Simulation summary

Formula & Space group & Theory & Bulk modulus B [GPa] \\
\hline
Mg$_{2}$Zn$_{2}$SiGeO$_{8}$ & Imm2 & rigid-ion Morse (force field) & 180 \\